First-principles data

The reaction Al-O + NH3 → Al-NH2 + H-O of one molecule with one Al-O bond in Al$_{2}$O$_{3}$ (amorphous) (at one 1.77 Å bond picked as typical, with the attacked Al bonded to 4 O, and the leaving O to 3 Al at angles of 115° and 118° to the bond, with the molecule beside it, before it reacts) was studied in r2SCAN+rVV10 (remark: a learned potential made the glass; other bonds change too), where its distance from the attacked Al to the leaving O equals 1.76 Å, its distance from the attacked Al to the molecule's N equals 3.08 Å, its distance from the molecule's N to the transferred H equals 1.03 Å and its distance from the leaving O to the transferred H equals 2.42 Å.